Computed values

r2SCAN predicts that CuSbTe in #198 has a N(E) within ~0.4 eV of EF of 0.499 states/eV per atom.

HISS predicts that a nanosheet of In3SeF7 in #156 (2 layers) has a calculated electronic band gap of 4.57 eV.

HSE06 predicts that tungsten aluminum germanide (W2AlGe3) in #38 (remark: doubtful: it includes the strain energy of another functional's geometry) has a ΔEf of -0.02 eV atom⁻¹.

PBEsol gives the Gd-Cu-Ga compound GdCuGa3 in #107 a ΔEf of -0.54 eV atom⁻¹.

PBEsol predicts that a neutral O self-interstitial in lead iron hafnium oxide (PbFe2HfO6) in #38 (30-atom cell) (remark: not the ground state) has a total spin moment per cell of 30 Bohr magnetons and a largest local spin magnetic moment μ_spin of 3.666 Bohr magnetons.

r2SCAN gives the (1 0 0) CdHg2SSe2 surface in #36 (12.8 Å film) a surface formation energy of 0.16 J m⁻².

HSE06 predicts that a nanosheet of thallium indium sulfide (Tl5InS4) in #12 (1 layer) has an EA of 3.61 eV.

LDA predicts that Hf2Zr2FeNiAs2 in Pm (remark: doubtful: it includes the strain energy of another functional's geometry) has an energy of mixing ΔE_mix (reference states: Zr4FeNiAs2 and Hf4FeNiAs2, both in space group Pm) of 1.481 meV/atom.

HSE06 gives a (010)-cut slab of Hf-Co-Zn compound HfCo6Zn5 (about 12 Å thick ({110} on the underlying cubic axes), with Hg for the outermost Zn) a net magnetization of 0.77 μB/atom.

SCAN+rVV10 predicts that a neutral Ge self-interstitial in Ba9Ge4O in #12 (28-atom cell, from the pure elements) (remark: doubtful: it includes the strain energy of another functional's geometry) has an E_f of -0.20 eV.

r2SCAN predicts that the (0001) face of silver telluride (Ag3Te) in #194 (4.7 Å film) has an EA of 4.03 eV.

HSE12s gives the Mn-Al compound MnAl in #221 a net magnetization of 1.88 μB/atom.